DFT (LDA) gives a Ge-for-Ga substitution in BiGaTeO6 (space group P312, No. 149) (1/6 substitution) (remark: doubtful: it includes the strain energy of another functional's geometry) a substitutional energy of 1.78 eV.

DFT (LDA) gives a Ga-for-Sn substitution (site 2 of 3) in ordered Sn0.1875Si0.8125 (space group Pm, No. 6) (1/6 substitution) (remark: doubtful: it includes the strain energy of another functional's geometry) a substitutional energy of -0.27 eV.

DFT-PBEsol predicts that a Sc-for-La substitution (next to 7 Ga) in La4RhGa3 (space group Pmm2, No. 25) (1/16 substitution) has a substitutional energy of 0.23 eV.

r2SCAN+SOC predicts that a Sb-for-Ti substitution in Ti2Ag (space group I4/mmm, No. 139) (1/18 substitution) (remark: doubtful: it includes the strain energy of another functional's geometry) has a substitutional energy of -0.48 eV.

mBEEF predicts that a Rh-for-Co substitution in CaCoSi (space group P4/nmm, No. 129) (1/8 substitution) (remark: doubtful: it includes the strain energy of another functional's geometry) has a substitutional energy of -1.05 eV.

DFT-HSE06 predicts that a Ba-for-Ca substitution in CaNi2P2O8 (space group R-3, No. 148) (1/4 substitution) (remark: doubtful: it includes the strain energy of another functional's geometry) has a substitutional energy of -1.00 eV.

DFT-r2SCAN gives a Cd-for-In substitution in ordered Ag3In0.5Al0.5 (space group R-3, No. 148) (1/4 substitution) a substitutional energy of 0.09 eV.

DFT-r2SCAN predicts that Pt substituting for Ni in ilmenite NiTiO3 (space group R-3) (1 in 8) (remark: not the ground state) has a substitutional energy of 3.85 eV.

optB88-vdW gives Rb substituting for Ba in Ba2MgTeO6 (space group Fm-3m) (1 in 8) (remark: doubtful: it includes the strain energy of another functional's geometry) a substitutional energy of 4.63 eV.

DFT (LDA) gives a Cu-for-Cd substitution in Ag2CdSiSe3Te (space group Cm, No. 8) (1/4 substitution) (remark: doubtful: it includes the strain energy of another functional's geometry) a substitutional energy of 0.85 eV.

DFT-HSE06 gives a B-for-Sn substitution (site 2 of 3) in ordered Sn0.3Ge0.4Si0.3 (space group Imm2, No. 44) (1/9 substitution) a substitutional energy of 0.93 eV.

DFT-PBEsol gives a Sr-for-Ba substitution (10-fold site) in Ba2CdS3 (space group Pnma, No. 62) (1/16 substitution) a substitutional energy of 0.23 eV.